Simulation summary

crystal, symmetry, system, functional, remark, result
monoclinic HfO2, "P2_1/c, No. 14", "N_O–In_Hf center, charge +1, spin 1/2, on the O site with 3 Hf at a mean 2.08 Å, about C1 symmetry, nucleus: O with 1 N at 1.39 Å and 3 Hf at 2.24 to 2.29 Å, 1.39 Å from the atom with the most spin", DD-PBE0 on HSE06 geometries, -, ¹⁷O Fermi contact term -11.9 MHz; electron–nuclear dipolar coupling constant T for ¹⁷O (A∥ = A_iso + 2T) -21.3 MHz; nuclear quadrupole coupling constant of ¹⁷O -11.5 MHz; N↑ − N↓ in the atom's Voronoi cell 0.113 electrons
gas-phase insertion WH2Cp2 + SiHCl → WH(SiH2Cl)Cp2, -, -, PBE0-D3(BJ)//ωB97X-D3(BJ), the same calculation in ωB97M-V missed its lab check on activation energies, activation enthalpy ΔH‡ at 298 K for the singlet pathway from isolated reactants -52.2 kJ/mol
β-Ga2O3, C2/m, "Mg on Ga's site next to a vacancy of Ga, on the Ga site with 4 O neighbours at a mean 1.84 Å and the Ga site with 6 O neighbours at a mean 2.00 Å, net spin 2 μB at charge -2 and 1 μB at charge -3, in a metastable form at charge -2", DD-r2SCAN, the pair isn't bound at some charges; an unsure charge correction; its two charges lie on unlike sites, (3−/2−) charge transition level above the VBM 2.60 eV; (3−/2−) charge transition level below the CBM 2.94 eV
"Co(CH2CHCH2)(CO)3* dissociation to Co(CH2CHCH2)(CO)2* and CO* on Si-precovered, Si-terminated CoSi2(111) (16.1 added atoms/nm²)", -, cell cross-section 1.49 nm^2, r2SCAN+rVV10//rev-vdW-DF2, "the same calculation in rev-vdW-DF2 missed its lab check on clean surfaces' barriers; the barrier may be too high, as the path starts above the reactants' lowest state; only an estimate, as no saddle converged", "reaction barrier measured from the adsorbed reactant 1.01 eV; transition-state level on the energy profile, with the gas-phase reactant as zero -0.20 eV"
zinc-blende GaAs, F-43m, "B on Ga's site next to a vacancy of As, net spin 0 μB at charge +3 and 1 μB at charge +2", HSE, one charge is never the lowest (negative U); such values missed their lab check, "lattice relaxation energy in charge state +3, starting from the relaxed structure of charge state +2 0.47 eV; Huang–Rhys S of the final charge state +3 after a vertical transition at the geometry of charge state +2 37; effective phonon energy at charge +3, +3/+2 configuration coordinate 12 meV; lattice relaxation energy in charge state +2, starting from the relaxed structure of charge state +3 0.20 eV; Huang–Rhys S of the final charge state +2 after a vertical transition at the geometry of charge state +3 19; effective phonon energy at charge +2, +3/+2 configuration coordinate 10 meV"
alpha-Al2O3, "R-3c, No. 167", "N_O, net magnetization 0 μB (q = +1), 1 μB (q = 0)", r²SCAN, the spin is unsure; a lower electronic state was found; such values missed their lab check, "lattice relaxation energy in charge state +1, starting from the relaxed structure of charge state 0 1.14 eV; lattice relaxation energy in charge state 0, starting from the relaxed structure of charge state +1 4.54 eV"
"Ru(0001), with a quarter layer of O in hcp hollows (2×2)", -, "band of the Mo-O stretch of O bonded to Mo and two Ru (one mode per cell) at the reacting site after the step MoO2Cl2 → MoO2Cl* + Cl*, supercell cross-section 1.0 nm²", r2SCAN+rVV10, the product may have lower forms, mean length of the bonds involved in the stretch 1.913 Å; longitudinal Cartesian force constant between the bonded atoms 13.0 eV/Å²
cubic Mo3Si, "Pm-3n, No. 223", "Pd_Mo, Δμ_i ≤ 0 and vacancy E_f ≥ 0 as the only bounds on the rich limits, no limits from other compounds", PBEsol on r2SCAN geometries, not checked against measurements, "Pd impurity formation energy in the Mo-rich limit, referenced to bulk Pd 1.41 eV; Pd impurity formation energy in the Si-rich limit, referenced to bulk Pd 0.91 eV"
amorphous Ga-Zn-O with Ga:Zn = 5:1, -, "Ga atom (bonded to 5 O; 3.96 Å from the defect) at an O vacancy with one H 2.2 Å away (charge -1; as H on metal; the missing O was bonded to 2 Ga and 1 Zn; the metals nearest to the vacant site are Ga at 1.6 Å, Ga at 1.7 Å, Zn at 2.4 Å, Ga at 3.0 Å and Ga at 3.1 Å)", r²SCAN, "not checked against measurements; a learned potential made the glass; metals trap two of the electrons; without the cell's charged background, about 0.2 eV higher per unit of positive charge; with the core hole its sign may differ", "ΔE_B(Ga 1s, initial state) with respect to the pristine-film Ga average -0.22 eV; initial-state Ga 1s core-level shift (CLS) from the same atom's binding energy in the pristine structure -0.06 eV"
O vacancy near the interface of monoclinic-phase ZrO2(001) on an amorphous SiO2 layer, -, "within a-SiO2, 6.2 Å beyond interface 2, first shell of 2 Si", HSE, one site in one model; includes a wider rearrangement of the stack; not converged with the cell's size; this method missed its lab check, thermodynamic transition level ε(+2/0) referenced to the valence band maximum of monoclinic ZrO2 2.76 eV; (+2/0) trap depth below the conduction band of monoclinic ZrO2 (E_C − E_T) 2.45 eV; thermodynamic transition level ε(+2/0) relative to the valence band maximum of amorphous SiO2 3.37 eV; trap level (+2/0) below E_C of a-SiO2 4.10 eV
pre-reactive complex for the protonolysis reaction Al(CH3)2F + HF → Al(CH3)F2 + CH4 in the gas phase, -, singlet spin state, ωB97M-V//ωB97X-D3(BJ), not checked against measurements, 298 K enthalpy referenced to the isolated reactants -48.3 kJ/mol
tetragonal (P42/nmc) Hf0.5Zr0.5O2 with uncompensated vacancies on 1.56% of the O sites, -, "clamped to the polar phase's (111) plane at -2% biaxial strain, in its own lowest orientation, one quasi-random Hf16Zr16O63 cell", r2SCAN+rVV10, "this method missed its lab check; the tetragonal cell is distorted, and is tetragonal only on average", energy relative to the polar orthorhombic Pca2_1 film 27.6 meV per formula unit